Computed values

- CoPtPd2 [Pmmm, #47]: PBEsol volumetric mass density 13.99 g/cc, mean NN distance 2.637 Å, cell parameter a 2.693 Å, cell length b 3.804 Å, c 5.408 Å, shortest interatomic distance involving Pt 2.693 Å
- ordered BaCu2SnSe0.5S2.5Te [P1, #1]: PET-OMat-S+D3(BJ) (machine-learned potential) (remark: without LO-TO splitting) ω_max(Γ) 329 cm-1
- AlBiO3 [C2/m], +2% biaxial strain in the (001) plane, other dimensions held: r2SCAN (remark: doubtful) harmonic average of the effective mass of holes over crystal directions 2.155 mₑ
- AgZn5 [Cmmm, #65], under uniaxial strain of -2.25% in the [010] direction: r²SCAN+rVV10 electronic density of states near the Fermi level (within about 0.2 eV) 0.284 states/eV per atom, total energy per atom referenced to zero strain 2.427 meV atom⁻¹, σ_uniaxial (tensile > 0) -1.820 GPa
- Ge7Si6C3 [R3m], at 6 GPa: PBEsol cell volume per atom 16 Å³ per atom
- CdSn4Se5 [I4/mmm]: PBEsol cell volume per atom 26 Å³ per atom
- NbMo3S2Se6 [P-6m2, #187]: LDA electronic density of states near the Fermi level (within about 0.4 eV) 0.211 states/eV per atom
- AgBC4PN3 [R3m, #160], under uniaxial strain of +1.2% in the [11-20] direction: PBEsol (remark: doubtful) harmonic average of the effective mass of holes over crystal directions 2.142 mₑ
- Cd2Zn4SeTe5 [P3m1, #156]: PBEsol cell volume per atom 29 Å³ per atom
- CsUAuS3 [Cmcm, #63]: PBEsol cell volume per atom 26 Å³ per atom
- HgS [P63/mmc]: MS0 (remark: doubtful: it relaxed to a cell whose proportions differ from the given one's by over 8%) R(589 nm) 21.83 %, refractive index at 589 nm 2.405, k at 589 nm 0.844, refractive index at 193 nm 1.776, k at 193 nm 1.391; vs lab value: HgS (phase not stated): refractive index 2.85 (optical region)
- GeI3 [R-3, #148], -3% (10-10) biaxial strain: PBEsol+D3 cell volume per atom 37 Å³ per atom
- Mg6SnO8 [Fm-3m, #225], -1.5% (001) biaxial strain: PBEsol cell volume per atom 10 Å³ per atom
- ordered In0.75Ga0.125Al0.125N [P3m1, #156], -1.2% (0001) biaxial strain: HSE06@PBE calculated smallest valence-to-conduction band gap at the same k-point 1.295 eV
- NiRu6Al [P4/mmm], on the lattice of NiCu6Al: r²SCAN+rVV10 calculated energy band gap 0.0 eV
- cadmium metastannate (CdSnO3) [R-3c, #167], -1% (0001) biaxial strain: PBEsol optical transition energy (median) 7.530 eV, total energy per atom referenced to zero strain 2.847 meV atom⁻¹, average in-plane stress (tensile positive) -3.520 GPa
- CaIrO3-type gallium oxide [Cmcm, #63]: r2SCAN calculated smallest valence-to-conduction band gap at the same k-point 2.245 eV; vs lab value: Ga2O3 (β, C2/m): smallest direct gap 4.9 eV (ARPES)
- YZr4TiGe4 [P4/m, #83]: r2SCAN electronic density of states near the Fermi level (within about 0.2 eV) 0.884 states/eV per atom, Voigt–Reuss–Hill shear modulus 73.29 GPa, Young's modulus E in the Hill approximation 182.0 GPa, elastic modulus C11 221.8 GPa, elastic modulus C12 66.24 GPa, elastic modulus C13 75.09 GPa
- Y3AlO6 [R3, #146], at 3 gigapascals: PBEsol ΔV/V -1.978 %
- C22H18O2 [P-1, #2], at 2 gigapascals: rVV10 (remark: doubtful) effective mass of electrons 4.89 mₑ
- C6H17SbN2O5 [P-1, #2]: MACE-MPA-0+D3(BJ) (machine-learned potential) bulk elastic modulus 17 GPa
- Sc2TiBiO6 [R3, #146]: r2SCAN cell volume per atom 13 Å³ per atom
- Se2I [C2/m, #12]: HSE06+D3(BJ) calculated smallest valence-to-conduction band gap at the same k-point 1.492 eV
- GaAl4PAs4 [Imm2], on the lattice of InAl4PAs4: PBEsol bulk elastic modulus 61 GPa
- Pb2BiTaO6 [P4/mmm], at 8 GPa: PBEsol electronic density of states near the Fermi level (within about 0.2 eV) 0.231 states/eV per atom
- CrAu3 [Pm-3m, #221], -2% (001) biaxial strain: PBEsol volumetric mass density 16.32 g/cc, mean NN distance 2.801 Å, d_min(Cr–first shell) 2.801 Å, distance from chromium to the furthest atom in its first coordination sphere 2.876 Å, lattice strain perpendicular to the (001) planes 3.182 %
- NaLi2AcP2 [P-3m1, #164]: MACE-MPA-0 (machine-learned potential) elastic modulus C44 40.00 GPa, Poisson's ratio νH in the Hill approximation 0.209, polycrystalline P-wave velocity 4.788 km/s, isotropic aggregate VS 2.905 km/s, Debye temperature ΘD from the average sound velocity 349.0 K
- monoclinic AlNbO4 [C2/m], +1.6% uniaxial strain along [010], other dimensions held: AM05 calculated smallest valence-to-conduction band gap at the same k-point 3.688 eV
- CaCo5 [P6/mmm, #191], under +3.6% shear between [11-20] and [1-100]: PBEsol electronic density of states near the Fermi level (within about 0.2 eV) 1.490 states/eV per atom, electron spin polarization in an energy window around EF -81.74 %, highest spin moment of any atom 1.639 μ_B, total energy per atom referenced to zero strain 2.584 meV atom⁻¹, shear stress τ 1.806 GPa
- Ca4SnTe5 [I4/mmm], at 6 GPa: HSE06 calculated energy band gap 0.7 eV
- K2VCl3F [Immm, #71], ferromagnetic (001) sheets with alternating magnetization: optB88-vdW highest spin moment of any atom 2.698 μ_B, relative energy vs. FM start -1.15 meV per V atom
- ScPtAuAl [F-43m, #216]: HLE17 electronic density of states near the Fermi level (within about 0.2 eV) 0.532 states/eV per atom, average vF 6.419 10⁵ m/s